Calculated properties

compound & symmetry & theory & result \\
\hline
C$_{12}$H$_{18}$O$_5$ & Pc & r²SCAN+rVV10 & mean Bader basin volume V$_{Bader}$ of C 7.6 Å3; mean Bader basin volume V$_{Bader}$ of H 6.1 Å3; mean Bader basin volume V$_{Bader}$ of O 16.7 Å3 \\
SrLa$_4$Se$_5$ & I4/mmm & r²SCAN+rVV10 & mean Bader basin volume V$_{Bader}$ of Sr 18.7 Å3; mean Bader basin volume V$_{Bader}$ of La 23.7 Å3; mean Bader basin volume V$_{Bader}$ of Se 34.1 Å3 \\
hexagonal SrMnO$_3$ & P6$_3$/mmc & r²SCAN+U & mean Bader basin volume V$_{Bader}$ of Sr 15.7 Å3; mean Bader basin volume V$_{Bader}$ of Mn 6.4 Å3; mean Bader basin volume V$_{Bader}$ of O 12.1 Å3 \\
CsPdCr$_2$O$_8$ & P$\bar{3}$ & r2SCAN & mean Bader basin volume V$_{Bader}$ of Cs 34.7 Å3; mean Bader basin volume V$_{Bader}$ of Pd 11.8 Å3; mean Bader basin volume V$_{Bader}$ of Cr 7.4 Å3; mean Bader basin volume V$_{Bader}$ of O 16.1 Å3 \\
BaAu$_2$Al$_3$ & Cmcm & r2SCAN & mean Bader basin volume V$_{Bader}$ of Ba 27.3 Å3; mean Bader basin volume V$_{Bader}$ of Au 30.5 Å3; mean Bader basin volume V$_{Bader}$ of Al 13.5 Å3 \\
CuAuSn$_6$ & C2/m & r2SCAN & mean Bader basin volume V$_{Bader}$ of Cu 16.8 Å3; mean Bader basin volume V$_{Bader}$ of Au 26.7 Å3; mean Bader basin volume V$_{Bader}$ of Sn 27.8 Å3 \\
Eu$_2$LuS$_3$ & P$\bar{3}$m1 & r2SCAN & mean Bader basin volume V$_{Bader}$ of Eu 19.4 Å3; mean Bader basin volume V$_{Bader}$ of Lu 14.7 Å3; mean Bader basin volume V$_{Bader}$ of S 27.9 Å3 \\
Li$_2$LaTa$_2$O$_7$ & I4/mmm & r2SCAN & mean Bader basin volume V$_{Bader}$ of Li 3.3 Å3; mean Bader basin volume V$_{Bader}$ of La 17.5 Å3; mean Bader basin volume V$_{Bader}$ of Ta 9.6 Å3; mean Bader basin volume V$_{Bader}$ of O 14.4 Å3 \\
La$_2$YP$_3$ & P$\bar{3}$m1 & r²SCAN+rVV10 & mean Bader basin volume V$_{Bader}$ of La 21.9 Å3; mean Bader basin volume V$_{Bader}$ of Y 15.7 Å3; mean Bader basin volume V$_{Bader}$ of P 32.1 Å3 \\
HfP2O7 & Pa-3 & r2SCAN & mean Bader basin volume V$_{Bader}$ of Hf 9.8 Å3; mean Bader basin volume V$_{Bader}$ of P 2.7 Å3; mean Bader basin volume V$_{Bader}$ of O 17.6 Å3 \\
C12H20N6O2 & P-1 & r²SCAN+rVV10 & mean Bader basin volume V$_{Bader}$ of C 7.5 Å3; mean Bader basin volume V$_{Bader}$ of H 6.0 Å3; mean Bader basin volume V$_{Bader}$ of O 17.0 Å3; mean Bader basin volume V$_{Bader}$ of N 12.8 Å3 \\
RbGaH$_2$AsO$_4$F$_3$ & C2/c & r2SCAN & mean Bader basin volume V$_{Bader}$ of Rb 25.7 Å3; mean Bader basin volume V$_{Bader}$ of Ga 6.6 Å3; mean Bader basin volume V$_{Bader}$ of H 1.5 Å3; mean Bader basin volume V$_{Bader}$ of As 7.6 Å3; mean Bader basin volume V$_{Bader}$ of O 17.7 Å3; mean Bader basin volume V$_{Bader}$ of F 14.5 Å3 \\